Simulation summary

Formula & Space group & Functional & V/N [Å³/atom] \\
\hline
tantalum platinum sulfide (TaPtS4) & P2/m & PBE+D3(BJ) & 19.1 \\